DFT-PBEsol predicts that Hf3TiO8 (space group C2/m) (-1.6% biaxial strain in the (001) plane) has an ε(0) of 60.6.
r2SCAN+D3(BJ) gives vacancy-ordered double perovskite Rb2TiCl6 an ε(0) of 6.7.
DFT (r2SCAN) gives Ag3PS4 (space group Pmn21) (+1% biaxial strain in the (100) plane) an ε(0) of 9.3.
DFT (r2SCAN) predicts that CuCNS (space group P63mc) has an ε(0) of 5.3.
DFT (r2SCAN) gives Be2 Cu1 Sc1 Te4 (space group I-42m, tetragonal) an ε(0) of 10.4.
DFT (r2SCAN) gives Ga2 Li2 S3 Se1 (space group C2, monoclinic) (under +2.25% shear between [001] and [010]) an ε(0) of 7.6.
r2SCAN+D3(BJ)-ATM predicts that Cs2KRbTe2 (space group P-4m2) has an ε(0) of 5.9.
DFT (r2SCAN) predicts that O8 Sc1 V2 Y1 (space group I-4, tetragonal) (under biaxial strain of -0.75% in the (001) plane) has an ε(0) of 19.9.